Calculated properties

According to DFT (LDA), an isolated sheet of MnTi<sub>2</sub>Te<sub>6</sub> (No. 12) (number of layers: 1) has an electron work function of 5.1 eV.